LDA predicts that W3Ta (P4/mmm, #123) has a density of states within about 0.2 eV of the Fermi level of 0.369 states/eV per atom and a mean Fermi velocity of 8.076 10⁵ m/s.
HSE06 predicts that Nb2GaC MAX phase (P63/mmc) (+1.5% biaxial strain in the (0001) plane) has a density of states within about 0.2 eV of the Fermi level of 0.351 states/eV per atom, an energy relative to the unstrained cell of 4.745 meV/atom and a mean in-plane stress, positive in tension of 3.398 GPa.